DFT results

According to DFT-PBEsol, Ag on the Pt site (Ag(Pt)) in Cu3Au-type Pt3Sn (1 in 24) has a DOS within ~0.4 eV of EF of 0.291 states/eV per atom.